Cu2Bi2O2SSe (P4mm) by mTASK => directionally averaged hole effective mass (harmonic mean) 0.750 m₀
Ta2GaC MAX phase, +2.4% biaxial strain in the (0001) plane by AM05 => computed band gap 0.00 eV
MgAl2O4 (Cmcm) by SCAN => computed lowest direct bandgap 6.091 eV
ordered Sc0.25Al0.75N (Amm2) by optPBE-vdW => volume 12.1 Å³ per atom
InB3P3As (P3m1) by SCAN+rVV10 => volume 15.4 Å³ per atom
YZr2Rh3 (P4/mmm) by LDA (remark: doubtful) => DOS within ~0.2 eV of EF 0.809 states/eV per atom
ordered In0.75Ga0.25Se0.5S0.5 (R3m), -1% biaxial strain in the (0001) plane by PET-OMat-S+D3(BJ) (machine-learned potential) => volume 26.2 Å³ per atom
HfIrSi2 (Pmn2_1) by HSE06 => ΔHf -0.74 eV/atom
V4AlC2P (P-6m2) by PBEsol => DOS within ~0.2 eV of EF 0.446 states/eV per atom, shear modulus (VRH average) 150.2 GPa, Hill Young's modulus EH 362.0 GPa, elastic tensor component C11 378.1 GPa, elastic tensor component C12 88.34 GPa, elastic tensor component C13 137.9 GPa
NaAgHgGeSSe3 (P1) by r2SCAN => average distance d_avg from Na to the 4 nearest atoms 2.771 Å
rock salt CrN by AM05 => net magnetic moment μ 1.20 μB/atom
RbMg4Sb3 (P4/mmm) by WC => ΔHf -0.50 eV/atom